Calculated properties

| Formula | Space group | Functional | Result |
|---|---|---|---|
| C<sub>30</sub>H<sub>48</sub>O | P1, triclinic | r2SCAN+rVV10 shifted to the HSE06 gap | refractive index at 589 nm (at 40° from c) 1.65; refractive index at 589 nm (at 25° from a) 1.66; refractive index at 589 nm (at 45° from b) 1.68 |
| MgFeSn<sub>2</sub>O<sub>6</sub> | P1, triclinic | r2SCAN+U shifted to the HSE06 gap | refractive index at 589 nm (at 29° from c) 1.97; refractive index at 589 nm (at 50° from b) 2.01; refractive index at 589 nm (at 22° from a) 2.02 |